According to HSE06, LuNa2GaS4 [I-4, No. 82] has a density of 3.313 g/cm³, a mean distance to the nearest neighbour of 2.449 Å, a lattice constant a of 6.339 Å, a lattice constant c of 10.45 Å and a mean distance from the Na site to its 4 nearest neighbours of 2.798 Å.
According to r2SCAN+D3(BJ), 1T-NbS2 has a density of states within about 0.4 eV of the Fermi level of 0.517 states/eV per atom and a highest zone-centre vibration of the computed cell of 402.7 cm⁻¹.